Crystal; Space group; Functional; Hole eff. mass (2° from c) [mₑ]; Effective hole mass parallel to b [mₑ]
CsHgBr2F; P21/m; r2SCAN+rVV10; 1.7; 2.3